Computed values

HSE06 on r2SCAN+rVV10 geometries predicts that Ta in place of Hf paired with N in place of O at the 180° domain wall on (010) in polar orthorhombic (Pca21) Hf0.5Zr0.5O2 (with the tetragonal pattern reversed and the polar layers in register, which is locally Pbca, cations ordered in planes that alternate along c, charge 0, defect at (0, 0, 0) and (0.25, -0.25, -0.25) of the non-polar parent's cell, 3-fold O site, one defect per 53 Å² of wall, wall moving with oxygen crossing the cation plane) (remark: not checked against measurements) has an easier-direction activation barrier for a domain-wall step across the defect of 0.872 eV, a harder-direction activation barrier for a domain-wall step across the defect of 1.191 eV, an overall migration barrier of the domain wall past the defect in the easier direction of 0.872 eV, an overall energy barrier for the domain wall to pass the defect, harder direction of 1.230 eV and a domain-wall motion barrier without the defect, for the same wall area of 0.849 eV.
B3LYP-D4/C-PCM predicts that the second intermediate in the aqueous cleavage of the Si-Si bond of SiF-Si across the dimer of a nine-atom cage cut from Si(100) and capped with H (a cluster model of silicon) by F⁻ (3 further explicit waters, etchant at 1 mol/L, associative path; at this point: with the bond broken and a new group on the center) has an interatomic distance r(Si-Si) for the bond to the departing group of 4.874 angstrom.
r2SCAN on r2SCAN+rVV10 geometries predicts that an O atom (bonded to H and Si, and to Al of the surface) of intact adsorbed SiMe3(OH) on amorphous Al2O3 with 7.2 OH groups/nm² (coverage 0.90 per nm²) (remark: one small patch, and a learned potential made the glass; the surface is metastable, as it has a lower form) has a ground-state q_Bader(O) of -1.51 e, a Q_Bader of O (final state, incl. core-hole charge) of -0.92 e and a core-hole-induced increase in the adsorbate's Bader electron count (overestimates CT) of 0.11.
r2SCAN+rVV10 predicts that fluorinated wurtzite ZnO(0001) (5.6 bridging F/nm²) after adsorption of 3.7 HF/nm² (1.08 nm² cell) (remark: a rebuilt layer, which a real surface needn't reach; the polar slab has an unscreened field) has a mean net Bader charge on added F coordinated to 4 Zn and lying more than 0.6 Å below at least one of them of -0.80 e and a ⟨d(F–Zn)⟩ for added F with 4-fold Zn coordination and at least one bonded Zn more than 0.6 Å above it of 2.194 angstrom.
r2SCAN+rVV10 predicts that bis(cyclopentadienyl)dihydridomolybdenum adsorbed on a full inhibitor layer of butanethiol (bound by BuSH → C4H9* + S* + ½ H2; 2.7 per nm²), less one molecule per cell, on bare W(110) (1.48 nm² cell) (remark: not checked against measurements) has an E_ads of the molecule (negative = bound) of -2.72 eV.
RPBE//rev-vdW-DF2 predicts that the reaction HCOOH* → CHOH* + O* on Ru(0001) precovered with 1.3 (EtCp) per nm² (1.59 nm² cell) (remark: an adsorbed state may be short-lived) has a reverse activation barrier from the separately adsorbed products of 1.10 eV.
r2SCAN meta-GGA predicts that the recoil ejection of NH from the surface of β-Si3N4(0001) with 6.0 F and 6.0 NH per nm² (kick along the outward normal to the group NH as a whole, which has 2 N-Si bonds to the surface and whose N lies 1.32 Å below the highest atom, 1.50 nm² cell at 0 K) (remark: not checked against measurements) has a rigid separation energy of neutral NH from the surface (no atoms relaxed) of 7.62 eV.
r2SCAN ΔSCF on r2SCAN+rVV10 geometries predicts that a surface N atom (bonded to 3 H and Al; donating an H bond to F, donating 3 H bonds to N; level with the adsorbate-free surface's top heavy atom) beside reacted XeF2 (split into Xe (with no bond to the surface), F (with no bond to the surface) and F (on Al)) on AlN(0001), with NH2 on three in four of the top Al atoms and NH3 on the rest (coverage 1.00 per nm²) (remark: its lab check passed, but had no case like this; the slab has an unscreened polarization field; the slab's own field lowers the top's lines by roughly 0.55 eV against the substrate's; other products may be lower) has a binding energy Eb of the nitrogen 1s level with respect to the vacuum level of the surface without adsorbates (calibrated to one measured line) of 402.60 eV, a nitrogen 1s core-electron binding energy shift (ΔCEBE) from the same level in the substrate of 1.90 eV and a ΔBE_initial(N 1s) vs. substrate peak of 0.74 eV.
transition-state theory on optB88-vdW//r2SCAN+rVV10 gives dicarbonyl(cyclopentadienyl)(ethyl)ruthenium adsorbed on amorphous SiO2 with 4.1 OH per nm² (1.45 nm² cell) (remark: not checked against measurements; one patch of a glass that a learned potential made; the slab has a lower form) a kB T² d ln k_des/dT for molecular desorption at 250 °C of 1.20 eV, a log10 of the first-order rate constant for molecular desorption in s⁻¹ at 150 °C of 4.9, a log10 of the first-order rate constant for molecular desorption in s⁻¹ at 250 °C of 7.6, a log10 of the first-order rate constant for molecular desorption in s⁻¹ at 350 °C of 9.5 and a log10 of the first-order rate constant for molecular desorption in s⁻¹ at 450 °C of 10.8.
r2SCAN+rVV10 gives the etch step F2(g) → F (on the site's neighbour Ge and a further Ge) + F (on the site's own Ge), with the surface's Ge-Ge parted (the first reaction of F2 near the Ge-Ge back bond of (*Ge)3GeF) on Ge(111):H (1 H per top Ge) (1.25 nm² cell) a vibrational zero-point correction to the product energy with respect to the infinitely separated reactants of 0.04 eV.
HSE06 + Boltzmann transport with a constant mean free path predicts that ZrCo6Ge6 (P6/mmm) (r2SCAN structure) (remark: the same calculation in r2SCAN missed its lab check; so anisotropic that a polycrystal's value can lie far from the mean) has an effective carrier density derived from the magnitude of the averaged Hall coefficient at 295 K of 3.32 ×10²² cm⁻³ and a Hall-effect mobility at 295 K per nm of carrier mean free path of 1.21 cm² V⁻¹ s⁻¹.
RPBE on rescaled r2SCAN geometries gives a free-standing (110) slab, 0.67 nm thick, of Mo (Im-3m, No. 229) (3 atomic layers, with 7.1 H atoms/nm² adsorbed in an ordered layer on the top face) a density of states at the Fermi energy per conductor atom of 1.03 states/(eV atom).
transition-state theory on rev-vdW-DF2//r2SCAN+rVV10 predicts that the reaction Mo(NMe2)4 → C8H23MoN4* + H* (by C-H scission; Mo(NMe2)4 = tetrakis(dimethylamido)molybdenum) on bare TiSi2 (C54) (001) (1.57 nm² cell, gas at 10 Pa) (remark: this method missed its lab check on sticking probabilities; other bonds change too; the slab has a lower form) has an activation energy for reaction out of the adsorbed state from the Arrhenius equation at 250 °C of 0.57 eV, a log10 of the forward rate constant from the adsorbed state (s⁻¹) at 250 °C of 6.9, a log10 of the rate constant of the reverse reaction in s⁻¹ at 250 °C of 11.6 and a log10 γ (γ = reaction probability per collision) at 250 °C of 0.0.
r2SCAN meta-GGA gives polar orthorhombic (Pca21) ZrO2 with Be on 3.12% of the cation sites and compensating vacancies on 1.56% of the O sites (stress-free, one quasi-random Zr31BeO63 cell) (remark: not checked against measurements; uncertain, as one strain is very soft) a BH of 189 GPa and an arithmetic mean of the Voigt and Reuss shear moduli of 94 GPa.
PBE0-D3(BJ)//ωB97X-D3(BJ) gives the gas-phase dissociation GaCl2(NHtBu) → GaCl2 + NHtBu (remark: not checked against measurements) a bond dissociation energy at 0 K of 3.31 eV.
rev-vdW-DF2 on r2SCAN+rVV10 geometries gives one Al atom on free-standing pristine monolayer 1T-TiS2 (remark: the same calculation in r2SCAN+rVV10 missed its lab check) a binding energy at the global-minimum site with respect to the free atom, positive if bound of 3.26 eV and an energy of the transition state for crossing the sheet, with the free atom as zero of -1.26 eV.
r2SCAN-D4//ωB97X-D3(BJ) predicts that the gas-phase ion-pair formation e⁻ + MoCpCl(CO) → MoCp(CO)⁺ + Cl⁻ + e⁻ (remark: not checked against measurements) has a 0 K thermochemical threshold energy of 7.52 eV.
rev-vdW-DF2 gives the CO* adlayer on Mo–Si-terminated tetragonal MoSi2(110) (1.25 nm² cell) (remark: not checked against measurements; a forced packing, past saturation) an average adsorption energy per adsorbate at a coverage of 12.0 nm⁻² (negative if bound) of -1.09 eV, an average adsorption energy per adsorbate at a coverage of 13.6 nm⁻² (negative if bound) of -0.89 eV and an average adsorption energy per adsorbate at a coverage of 16.8 nm⁻² (negative if bound) of -0.54 eV.
ωB97M-V//ωB97X-D3(BJ) predicts that the gas-phase dissociative electron attachment e⁻ + InMe2(SH) → InMe2⁻ + SH (remark: not checked against measurements) has a 0 K thermochemical threshold energy of 2.20 eV.
rev-vdW-DF2//r2SCAN+rVV10 predicts that the reaction Zr* + CO(g) → Zr(CO)* at a top Zr atom (originally bonded to already come out onto the surface, 6.4 Å from its site, and has 6 F) on fluorinated monoclinic ZrO2(-111), with 18.0 F per nm² (in a rebuilt form of the surface, 1.33 nm² cell) (remark: not checked against measurements; a state may be metastable; the surface has many rebuilt forms, and lower ones may exist; the surface is metastable, as it has a lower form) has an energy change on ligand uptake of -0.42 eV.
ωB97M-V//r2SCAN+rVV10 predicts that Cl2/H/Si0.5Ge0.5(100)-(2×1) with 1 ML H, i.e. one H per surface dimer atom (coverage 0.82 per nm², intact) (remark: not checked against measurements; one random arrangement of the alloy; at best metastable, as a reacted form is lower in r2SCAN+rVV10) has an Ead (negative values indicate attraction to the surface) of -0.12 eV.
r2SCAN+rVV10 predicts that single Cs atom on freestanding pristine monolayer ZrS2 in the 1T phase (at the transition state for passing through) has a distortion energy of the sheet of 5.54 eV.
HSE06 on r2SCAN geometries predicts that an In atom (bonded to 5 O at 2.07 to 2.23 Å) in amorphous InGaZnO4 of low density (4.75 g/cm³) (defect-free, quenched sample 5) (remark: such values missed their lab check, which had only other elements; a learned potential made the glass) has a ¹¹⁵In NMR quadrupolar coupling parameter C_Q of 437 MHz.
PBEsol ΔSCF on HSE06 geometries gives a Hf atom (bonded to 6 O at 1.99 to 2.71 Å; 3.6 Å from the defect's centre; 0.7 Å into the amorphous HfO2 from the interface) at an O vacancy (charge +2; 4.1 Å into the amorphous HfO2 from the interface) in a stack of a-HfO2/a-Al2O3 stack (remark: atoms' shifts narrowly missed their lab check; one small model of the interface; the frozen core made Hf's shifts 21% too large in test molecules) a hafnium 4f binding energy minus its average over the interior of the amorphous HfO2 lacking the defect of 0.87 eV, a Hf 4f initial-state shift with respect to the average binding energy in the interior of the amorphous HfO2 without the defect of 0.73 eV and a final-state contribution to the Hf 4f core-level shift relative to the mean line inside defect-free amorphous HfO2 of 0.14 eV.